| Formula | Symmetry | Case | Functional | Remark | Result |
|---|---|---|---|---|---|
| rutile GeO2 | - | Rh atom occupying a Ge lattice site, charge 0, spin 1/2, about D2h symmetry, nucleus: Rh with 6 O at 1.93 to 1.95 Å, part of the defect and with the most spin | DD-PBE0 on HSE06 geometries | - | Voronoi atomic spin population ρ 0.692 electrons |
| Rh | Fm-3m, cubic | (111) cleavage with Se replacing Rh atoms at the fracture plane, 4.0 Se per nm² or 1 per 4 primitive cells of the plane, neutral cell, cut between atomic planes 2.19 Å apart | DFT (r2SCAN) | r2SCAN probably overstates the clean faces' magnetism | normal traction Tn at rigid opening δ = 0.25 Å 21.9 GPa; normal traction Tn at rigid opening δ = 0.45 Å 25.8 GPa; normal traction Tn at rigid opening δ = 0.65 Å 24.3 GPa; normal traction Tn at rigid opening δ = 0.9 Å 20.2 GPa; normal traction Tn at rigid opening δ = 1.4 Å 11.5 GPa; normal traction Tn at rigid opening δ = 2.2 Å 3.89 GPa |